Computed values

W₄Se₃Te₅ (Pm), +0.5% biaxial strain in the (001) plane | r2SCAN+D3(BJ) | average volume per atom 24.3 Å^3/atom
SnSc₂BaO₆ (R32) | rigid-ion Morse (force field) | average volume per atom 13.2 Å^3/atom
ZrTiO4 (Cm) | GGA-PBEsol | average volume per atom 13.3 Å^3/atom
NbW3C2N2 (Pmm2), -1% biaxial strain in the (001) plane | GGA-PBEsol | average volume per atom 10.2 Å^3/atom
PdHf₂ (I4/mmm) | PBE+SOC | calculated energy band gap 0.00 eV
AlFeBi₂O₆ (R3), +6.75% shear strain between [1-100] and [0001] | HSE | maximum site-projected spin moment 4.186 μ_B
HfSiO4 (Fmmm), -2.4% uniaxial strain along [010] | HSE06@PBE | calculated energy band gap 5.93 eV [observed: unstrained HfSiO4 (amorphous): band gap = 6.0 eV]
Zn2SSe (P-4m2) | r²SCAN | average volume per atom 21.0 Å^3/atom